Computed values

r²SCAN run on substitutional F at the O site in amorphous InGaZnO4, charge +1, as a fluoride ion, with F bonded to Ga at 2.05 Å, Zn at 2.16 Å, In at 2.33 Å (remark: a learned potential made the glass) finished: highest harmonic vibrational frequency of the defect atoms (host fixed) = 334 cm-1, net atomic charge of that F from Bader analysis = -0.81 e